First-principles data

formula  case  functional  remark  segregation energy from a substitutional site in bulk MoSi2 (negative if bound) (most stable site) [eV]
Mg replacing Mo at the (112)[1-10] STGB in C11b MoSi2  area per solute atom of 0.82 nm²  DFT-PBEsol  not checked against measurements  -1.32